At the ωB97M-V/SMD//B3LYP-D4 level, TS3 for Si–N cleavage in SiF3-NHSiH3 (Si3N4 cluster model) by HF in water (6 further explicit waters, etchant at 1 mol/L, associative path; at this point: Si-O forms) shows a Si-N Wiberg bond order (bond to the leaving group) of 0.56, an intrinsic atomic orbital charge on the central Si of 2.03 e and an intrinsic atomic orbital charge on the leaving N of -0.97 e.